tetragonal Pt8Zr (I4/mmm), temperature: 300 by r2SCAN (remark: without scattering by electrons; metallic, and in good metals electrons carry most of the heat; the lattice part leaves out scattering by electrons, so may be too high) => largest eigenvalue of κ_lat (r2SCAN, phonon BTE, T = 300 K) 6.13 W m-1 K-1, isotopically pure average lattice thermal conductivity at 300 K (r2SCAN, BTE) 5.32 W m-1 K-1, a-axis lattice thermal conductivity at 300 K (r2SCAN, phonon BTE) 4.88 W m-1 K-1, lattice contribution to the thermal conductivity along b at 300 K (Boltzmann transport, r2SCAN meta-GGA) 4.88 W m-1 K-1, r2SCAN BTE lattice thermal conductivity along c at 300 K 6.13 W m-1 K-1